Simulation summary

r²SCAN with a full core hole run on low-density amorphous InGaZnO4 (5.24 g/cm³), O atom (of a hydroxyl; neighbours Zn at 2.03 Å (which has 4 O), Zn at 2.08 Å (4 O), Zn at 2.10 Å (4 O); H at 0.966 Å; 0.97 Å from the defect) at interstitial H (charge +1; as a hydroxyl; nearest metals Zn at 2.7 Å, Zn at 2.7 Å, Zn at 2.7 Å, Zn at 3.5 Å and In at 3.8 Å), smeared by 1 eV, energy axis anchored to the peak position measured for ZnO (remark: not checked against measurements; a learned potential made the glass) finished: O K-edge XAS peak cross-section (1st of 3 peaks) = 1.73 Mb, O K-edge XANES peak height (absolute cross section, 2nd of 3 peaks) = 0.53 Mb, O K-edge absorption cross section at the 3rd of 3 peaks = 0.50 Mb